First-principles data

| formula | space group | case | method | remark | result | experiment |
|---|---|---|---|---|---|---|
| Ge2Si4W3 | No. 42 | (010)-oriented surface, 13.8 Å thick layer | PBE | - | work function 4.3 eV | - |
| intermetallic SrCa5 | No. 12 | (100)-oriented surface, 13.0 Å thick layer | r²SCAN | - | calculated band gap 0.0 eV | - |
| intermetallic Fe3Pt4Ni5 | No. 47 | - | r2SCAN+rVV10 | - | density of states within about 0.4 eV of the Fermi level 0.646 states/eV per atom; spin polarisation near the Fermi level -57.84 %; largest spin moment on one atom 3.367 μB | - |
| Cu4TiS4 | I-42m | (001) surface, 20.9 Å film | WC | - | ionization potential 5.8 eV | - |
| BiClSe | No. 62 | (001)-oriented surface, 7.5 Å thick layer | AM05 | doubtful: it includes the strain energy of another functional's geometry | surface energy 0.1 J/m² | - |
| Sn3MgO4 | P-1 | - | MACE-MPA-0 (machine-learned potential) | - | energy of formation -1.7 eV per atom | - |
| löllingite-type As2Ru | - | manganese incorporated on the ruthenium sublattice, 1 out of 8 | AM05+U | doubtful | net spin moment of the cell 3 μB | - |
| hexagonal CdS | - | (11-20)-oriented surface, 8.4 Å thick layer | PW91 | - | electron affinity 4.2 eV | CdS (P63mc): electron affinity 4.5 eV (n-type) |